First-principles data

- bare Mo(110) surface, surface Mo atom (bonded to 10 Mo, and to W of the adsorbate; level with the adsorbate-free surface's top heavy atom) beside reacted W(NtBu)2(NMe2)2 (split into C10H24N3W (on Mo) and C2H6N (on Mo)), coverage = 0.65/nm2: r2SCAN on r2SCAN+rVV10 geometries (remark: other products may be lower) Bader atomic charge q(Mo) in the electronic ground state -0.03 e, Bader charge of Mo with the core hole (hole charge included) -0.54 e